With r2SCAN, we obtain for the (10-10) surface of Hf3Ti3GeSi2 [P-62m] (6.0 Å thin film) a work function Φ of 3.97 eV.
Calculations on a palladium dopant on an indium site (PdIn) in chalcopyrite CuInS2 [I-42d] (on 1 of 8 sublattice sites) with N12 (remark: doubtful: it includes the strain energy of another functional's geometry) yield a substitution energy E_sub of 1.78 eV.
Calculations on LaPtAu3 [Imm2] with optB88-vdW yield an electronic density of states near the Fermi level (within about 0.4 eV) of 0.411 states/eV per atom.
With PET-OMat-S (machine-learned potential), we obtain for a neutral missing yttrium atom (VY) (site 1 of 2) in La3Y2LuO9 [P3m1] (supercell size: 30 atoms, reference: pure elements) a formation energy of 10.89 eV.